Calculated properties

Compound, Symmetry, Method, B_0 [GPa], measured
Hf6Al7, R-3m, r²SCAN, 125, -
Ag₃B₅O₉, P2₁2₁2₁, r²SCAN, 81, -
Cu₂C₃Se₃, P1̄, r²SCAN, 46, -
pyrochlore Lu₂Ti₂O₇, Fd3̄m, r2SCAN+U, 210, -
Zn2FeV3O11, P-1, r2SCAN+U, 133, -
InAlBi₂, I4̄2d, r2SCAN+rVV10, 42, -
MgCoO₂, P2₁/m, r2SCAN+U+rVV10, 183, -
Mo₈Cr, I4/mmm, r2SCAN+rVV10, 254, -
CoIr, P6̄m2, r²SCAN, 287, -
Pr₇TiNi₈Bi₈, F4̄3m, r²SCAN, 80, -
Pt₃In₂, P6₃/mmc, r²SCAN, 145, -
Pt₁₅GeB₁₆, Cm, r²SCAN, 184, -
PbCu₂HgTeS₃, Cm, r²SCAN, 58, -
CdInCrS₄, Imma, r²SCAN, 79, -
BaMg6Si2, C2/m, r²SCAN, 40, -
Ta₅Ga₃, I4/mcm, r²SCAN, 199, -
Hg8Zn3VSe12, P1, r2SCAN+rVV10, 55, -
KCu3S2, C2/m, r2SCAN+rVV10, 55, -
barite-type BaSeO₄, -, r2SCAN+rVV10, 56, -
PdSeO4, C2/c, r²SCAN, 22, -
Er₂Ni₁₂Ge₇, P6̄, r²SCAN, 163, -
Bi₃O₄Cl, C2/c, r²SCAN, 40, -
ZnGa₂SiAs₄, I4̄2m, r2SCAN+rVV10, 77, -
SrAuIn₃, I4mm, r²SCAN, 55, -
Sc₃PbO, Pm3̄m, r2SCAN+rVV10, 106, -
Cu₈Al₁₅VO₃₂, C2/m, r2SCAN+U, 203, -
CdAl2Se4, Fd-3m, r²SCAN, 71, "CdAl2Se4 (tetragonal, chalcopyrite type, I-4): bulk modulus = 52.1 GPa (Birch-Murnaghan fit)"
Ca3TlN, Pm-3m, r²SCAN, 53, -
BaLu₂O₄, Cmcm, r²SCAN, 133, -
TiCrC₂, R3̄m, r2SCAN+rVV10, 264, -
Pb₂B₂O₅, P1, r²SCAN, 51, -
Mo₃N₂, Immm, r2SCAN+rVV10, 348, -